DFT results

With r2SCAN, we obtain for monoclinic LuRuO$_{4}$ (11-1) (No. 14) a surface energy of 0.9 J/m².
Calculations on monoclinic Cu$_{16}$Cd$_{7}$GeSi$_{8}$S$_{32}$ (100) (No. 8) with r2SCAN yield a surface energy of 0.2 J/m².
With r2SCAN, we obtain for orthorhombic RbPdCd$_{3}$ (001) (No. 74) a surface energy of 0.5 J/m².
With r2SCAN, we obtain for orthorhombic Al$_{2}$SnO$_{4}$ (100) (No. 40) a surface energy of 0.9 J/m².
Calculations on hexagonal Hf$_{4}$AlC$_{2}$N (0001) (No. 194) with r2SCAN yield a surface energy of 2.1 J/m².
Calculations on hexagonal CdMoN$_{2}$ (10-13) (No. 186) with r2SCAN+rVV10 yield a surface energy of 1.8 J/m².
With r2SCAN, we obtain for the (001) surface of β-NbPd3 (Pmmn) a surface energy of 2.0 J/m².
With r2SCAN+rVV10, we obtain for the (100) surface of Ba3MgO (Pm-3m) a surface energy of 0.5 J/m².
Calculations on cubic Ta$_{2}$NbRe (210) (No. 225) with r2SCAN yield a surface energy of 3.1 J/m².
With r2SCAN, we obtain for orthorhombic Ca$_{3}$Zr$_{2}$O$_{7}$ (111) (No. 63) (remark: perhaps lowered by a distortion) a surface energy of 1.1 J/m².
With r2SCAN, we obtain for monoclinic Sc$_{2}$GeO$_{5}$ (20-1) (No. 15) a surface energy of 1.1 J/m².
Calculations on the (21-30) surface of Sc6NiTe2 (P-62m) with r2SCAN yield a surface energy of 1.0 J/m².
With r2SCAN, we obtain for orthorhombic AgZnInTe$_{3}$ (011) (No. 20) a surface energy of 0.3 J/m².
With r2SCAN, we obtain for the (11-20) surface of Hg5Te4S (R3m) a surface energy of 0.1 J/m².
With r2SCAN+rVV10, we obtain for the (1-11) surface of TiSn15H64 (P1) a surface energy of 0.1 J/m².
Calculations on the (010) surface of Ba3SnO5 (Amm2) with r2SCAN yield a surface energy of 0.8 J/m².
Calculations on the (02-21) surface of Zr2MnFe3 (R-3m) with r2SCAN yield a surface energy of 2.3 J/m².
Calculations on rhombohedral Ba$_{2}$Pd$_{17}$ (11-20) (No. 166) with r2SCAN yield a surface energy of 1.3 J/m².
With r2SCAN+rVV10, we obtain for tetragonal BiOS (101) (No. 139) a surface energy of 0.6 J/m².
With r2SCAN, we obtain for the (211) surface of Hf3Ge (P42/n) a surface energy of 2.1 J/m².
Calculations on the (103) surface of LaMn2P2 (I4/mmm) with r2SCAN yield a surface energy of 0.9 J/m².
Calculations on orthorhombic BiSb$_{3}$O$_{4}$Br$_{4}$ (013) (No. 38) with r2SCAN+rVV10 yield a surface energy of 0.4 J/m².
Calculations on orthorhombic Ta$_{4}$Ga$_{2}$C (101) (No. 55) with r2SCAN yield a surface energy of 2.5 J/m².
Calculations on the (110) surface of YMgNi4 (F-43m) with r2SCAN yield a surface energy of 1.9 J/m².
With r2SCAN+rVV10, we obtain for trigonal Ti$_{6}$ON$_{2}$ (2-1-11) (No. 162) a surface energy of 2.1 J/m².
Calculations on tetragonal Fe$_{5}$SiB$_{2}$ (001) (No. 140) with r2SCAN yield a surface energy of 2.3 J/m².
With PBEsol, we obtain for the (310) surface of tetragonal Mo5Si3 (I4/mcm) a surface energy of 2.8 J/m².
Calculations on monoclinic Co$_{4}$Al$_{13}$ (11-2) (No. 12) (ISPIN = 1) with r2SCAN yield a surface energy of 1.5 J/m².
Calculations on tetragonal Ni$_{2}$Pd (116) (No. 141) with r2SCAN yield a surface energy of 1.7 J/m².
Calculations on monoclinic Bi$_{3}$SbTe$_{6}$ (10-3) (No. 11) with r2SCAN+rVV10 yield a surface energy of 0.2 J/m².
With r2SCAN, we obtain for rhombohedral Ta$_{2}$Mo$_{5}$ (10-11) (No. 166) a surface energy of 3.4 J/m².
With r2SCAN+rVV10, we obtain for monoclinic CuSn$_{2}$Sb$_{3}$ (021) (No. 9) a surface energy of 0.7 J/m².